## AsSbSeTe2, two-dimensional crystal, +1.5% biaxial strain in its plane
GGA-PBEsol results
ionization potential: 5.06 eV

## molybdenum diselenide, two-dimensional crystal
revPBE results
ionization potential: 5.25 eV

## MoWS4, two-dimensional crystal, -1% uniaxial strain in its plane, at right angles to a shortest lattice vector
HSE06@PBE results
ionization potential: 6.01 eV

## BiSbTe3, two-dimensional crystal
r²SCAN results
ionization potential: 5.36 eV

## molybdenum trisulphide, two-dimensional crystal
DFT-LDA results
ionization potential: 6.17 eV

## SnBa3O4, two-dimensional crystal
GGA-PBE results
remark: doubtful
ionization potential: 3.07 eV

## magnesia, two-dimensional crystal
GGA-PBE results
remark: doubtful
ionization potential: 4.93 eV

## BiSbS3, sheet
GGA-PBE results
remark: doubtful
ionization potential: 6.19 eV

## SnSSe, sheet
PW91 results
remark: doubtful
ionization potential: 6.15 eV

## molybdenum disulphide, two-dimensional crystal, +1.6% biaxial strain in its plane
GGA-PBEsol results
ionization potential: 5.89 eV

## Zr2N2ClBr, sheet
HSE06@PBE results
remark: doubtful
ionization potential: 6.97 eV

## PbMgO2, two-dimensional crystal, +1% biaxial strain in its plane
HSE06@PBE results
remark: doubtful
ionization potential: 5.07 eV

## Ge2SSe, two-dimensional crystal, +1% biaxial strain in its plane
HSE results
ionization potential: 4.72 eV

## Sb3GaSe4Te2, two-dimensional crystal
WC results
remark: doubtful
ionization potential: 5.14 eV

## gallium(II) selenide, two-dimensional crystal, +1% biaxial strain in its plane
revPBE results
ionization potential: 5.66 eV

## BiSbSTe2, two-dimensional crystal
LAK results
remark: doubtful
ionization potential: 6.18 eV

## In6TeS5, two-dimensional crystal, +0.75% uniaxial strain along a shortest lattice vector
GGA-PBE results
remark: doubtful
ionization potential: 6.28 eV

## AgP2BiS6, two-dimensional crystal, on the lattice of AgP2BiSe6
r²SCAN results
remark: doubtful: a control may not isolate what it is meant to, or may not be quite as described
ionization potential: 6.81 eV

## Ti2S3Se, sheet
r²SCAN results
ionization potential: 5.72 eV

## In3GaTe4, sheet
PBEsol+D3 results
ionization potential: 5.41 eV

## SnPtSe4, sheet, on the lattice of SnPtS4
DFT-LDA results
ionization potential: 5.27 eV

## MoTe2, sheet, +4.5% uniaxial strain in its plane, at right angles to a shortest lattice vector, other dimensions held
PW91 results
ionization potential: 5.00 eV

## MoTe4Br, two-dimensional crystal, -1% uniaxial strain in its plane, at right angles to a shortest lattice vector
r²SCAN results
ionization potential: 5.33 eV

## Al2TeSe, two-dimensional crystal
rev-vdW-DF2 results
remark: doubtful
ionization potential: 5.59 eV

## Sc2SeTe2, two-dimensional crystal
optB88-vdW results
remark: doubtful
ionization potential: 5.18 eV

## boron phosphide, two-dimensional crystal
r²SCAN results
ionization potential: 5.28 eV

## antimony triselenide, two-dimensional crystal
GGA-PBEsol results
ionization potential: 5.16 eV

## GeSb2Se4, two-dimensional crystal
DFT-LDA results
remark: doubtful
ionization potential: 4.90 eV

## AsSbSe3, two-dimensional crystal
rev-vdW-DF2 results
remark: doubtful
ionization potential: 5.52 eV

## HSnPO3, sheet, +2.25% uniaxial strain in its plane, at right angles to a shortest lattice vector
HSE06@PBE results
ionization potential: 6.89 eV

## SnPbS2, two-dimensional crystal
WC results
remark: doubtful
ionization potential: 4.83 eV

## InGaSe2, sheet
r²SCAN+D3(BJ) results
remark: doubtful
ionization potential: 6.30 eV